Computed values

When a (110) slab of calcium molybdate (I4₁/amd) (7.8 Å film) is calculated with r²SCAN+rVV10, the electron affinity is 3.86 eV.